Formula, Space group, Method, Conduction-band effective mass [m_0]
AcFeTcO6, P312, r2SCAN+U, 4.70